MACE-MPA-0 (machine-learned potential) run on NiCu2Al4 (Cmmm, #65) finished: bulk elastic modulus = 128 GPa